hybrid DFT (HSE06) run on triclinic Bi5V3O15 (space group P1), temperature: 400 finished: lattice thermal conductivity along the c axis at 400 K (BTE, HSE06) = 0.85 W/m·K